{"formula": "EtOH adsorbed on fluorinated α-Al2O3(0001), with 5.1 terminal F and 5.1 bridging F per nm²", "case": "molecularly adsorbed at 0.73 per nm²", "xc": "HSE06-D3//r²SCAN+rVV10", "remark": "not checked against measurements; a bond of the surface opens", "binding energy to the surface (negative if bound) [eV]": -1.60}
{"formula": "(benzene)(1,3-cyclohexadiene)ruthenium adsorbed on bare θ-TaN(0001), ending in Ta", "case": "molecularly adsorbed at 1.12 per nm²", "xc": "vdW-DF2", "remark": "the same calculation in r2SCAN+rVV10 missed its lab check; partly dissociated, with a bond stretched by over 18%; the surface is metastable, as it has a lower form", "binding energy to the surface (negative if bound) [eV]": -3.07}
{"formula": "Cl₂ adsorbed on the clean La₂O₃(0001) surface of the hexagonal phase", "case": "molecularly adsorbed at 0.83 per nm²", "xc": "HSE06-D3//r²SCAN+rVV10", "remark": "not checked against measurements; partly dissociated, with a bond stretched by over 18%", "binding energy to the surface (negative if bound) [eV]": -1.18}
{"formula": "Ta(NMe2)5 adsorbed on chlorinated monoclinic HfO2(-111), with 2.3 terminal Cl and 6.9 bridging Cl per nm²", "case": "molecularly adsorbed at 0.76 per nm²", "xc": "r²SCAN+rVV10", "remark": "not checked against measurements", "binding energy to the surface (negative if bound) [eV]": -0.75}
{"formula": "Al(CH₃CH(CH₂)CH₃)Cl₂/NiAl(100) (Al-terminated)", "xc": "rev-vdW-DF2", "remark": "this method missed its lab check", "ΔE_ads (negative for stable adsorption) [eV]": -2.71, "E_f (vs. Al(s), CH₄(g), HCl(g), H₂(g)) [eV]": -2.32}
{"formula": "Si₂H₆ on Si-terminated CoSi₂(111) pre-covered with 4.0 Cp nm⁻²", "case": "1.49 nm² surface supercell", "xc": "optB88-vdW//rev-vdW-DF2", "remark": "the same calculation in rev-vdW-DF2 missed its lab check on clean surfaces; the layer has a lower arrangement that the search missed", "ΔE_ads (negative for stable adsorption) [eV]": -0.54}
{"formula": "SiBrI₃* on Si-terminated TiSi₂(021) (C49 phase, cell with a < c < b)", "xc": "r²SCAN+rVV10//rev-vdW-DF2", "remark": "the same calculation in rev-vdW-DF2 missed its lab check; some starts fell apart, so it may be short-lived", "ΔE_ads (negative for stable adsorption) [eV]": -0.59, "ΔEf [HBr(g)/SiH₄(g)/HI(g)/H₂(g) reference] [eV]": -3.43}
{"formula": "SiH3CH3 adsorbed on Si-terminated PtSi(011) (axes b < a < c) precovered with 17.7 Pt per nm²", "case": "1.58 nm² cell", "xc": "rev-vdW-DF2", "remark": "this method missed its lab check on clean surfaces; an adsorbed state may be short-lived; it may split as it lands", "ΔE_ads (negative for stable adsorption) [eV]": -0.40, "change in E_ads with respect to the pristine surface (positive = less strongly bound) [eV]": -0.09}
{"formula": "MoCl₅ on a suspended single layer of WS₂", "case": "molecularly adsorbed at 0.72 per nm²", "xc": "r²SCAN+rVV10", "remark": "not checked against measurements; the gap nearly closes, so it's sensitive to the cell and method", "binding energy to the surface (negative if bound) [eV]": -0.50}
{"formula": "SiHCl₃ adsorbate on tetragonal MoSi₂(112) (Si termination) precovered with N(CH₃)₂ at 4.0 nm⁻²", "case": "1.24 nm² surface supercell", "xc": "r²SCAN+rVV10//rev-vdW-DF2", "remark": "the same calculation in rev-vdW-DF2 missed its lab check on clean surfaces", "ΔE_ads (negative for stable adsorption) [eV]": -0.34, "change in E_ads with respect to the pristine surface (positive = less strongly bound) [eV]": 0.07}
{"formula": "SiH₃CH₃ adsorbed on Si-terminated TaSi₂(10-12) precovered with 15.7 F per nm²", "case": "1.53 nm² surface supercell", "xc": "RPBE//rev-vdW-DF2", "remark": "the same calculation in rev-vdW-DF2 missed its lab check on clean surfaces; the surface itself rearranges; the layer rearranges into a lower form than its reference; the layer has a lower arrangement that the search missed; the search may have missed a lower arrangement of the layer; may include a further rebuilding of the surface", "ΔE_ads (negative for stable adsorption) [eV]": 0.73}
{"formula": "OH adsorbed on hydroxylated monoclinic ZrO2(-111), with 2.3 terminal OH, 2.3 bridging OH and 2.3 H2O per nm²", "case": "molecularly adsorbed at 0.75 per nm²", "xc": "ωB97M-V//r²SCAN+rVV10", "remark": "not checked against measurements", "binding energy to the surface (negative if bound) [eV]": -1.04}